Simulation summary

[DFT-r2SCAN] tetragonal Ba1 Ni8 P4 (space group I4/m): imaginary part of the dielectric constant due to interband transitions at 3 eV = 9.4, imaginary part of the dielectric constant due to interband transitions at 5 eV = 5.1